Simulation summary

| compound | space group | system | theory | result |
|---|---|---|---|---|
| CoSO₄F | C2/c | - | r2SCAN+U | net magnetic moment 0.00 μB/atom |
| Cr₂CuO₇ | C2 | element: Li | r2SCAN+U | mean binding energy of Li in the voids 3.83 eV per atom; mean voltage on filling with Li 3.83 V; swelling on filling with Li 0.1 %; Li atoms taken up per formula unit 1; energy above rivals once filled with Li 48 meV per atom |